Computed values

Within r2SCAN+rVV10, Fe3Ni3Sb4 [P-3m1] is found to have a largest site-resolved magnetic moment of 2.79 μ_B and a magnitude of the spin polarisation P at the Fermi energy of 22 %.